DFT results

## FeCo7 [P-6m2]
GGA-PBEsol results
C13: 115.5 GPa
C33: 430.3 GPa
C44: 77.97 GPa
largest local spin magnetic moment μ_spin: 2.156 μ_B
Poisson's ratio (Voigt–Reuss–Hill average): 0.315
polycrystalline P-wave velocity: 6.176 km/s

## monoclinic Ga6P3As2Sb [Pm], neutral vacant phosphorus site (site 2 of 3), 24-atom cell
AM05 results
remark: doubtful
total spin magnetic moment of the cell: 0.334 μ_B
largest local spin magnetic moment μ_spin: 0.031 μ_B

## RuRh5Pd2 [I4/mmm], neutral Rh vacancy (next to 8 Rh and 4 Ru), 32-atom cell, from the pure elements
GGA-PBEsol results
formation enthalpy: 2.5 eV

## rhombohedral Fe3PtNi4 [R-3m], neutral platinum-on-iron antisite defect, 32-atom cell
r²SCAN results
mean outward displacement of first-shell atoms from the defect site: 0.039 Å
largest displacement of a host atom: 0.063 Å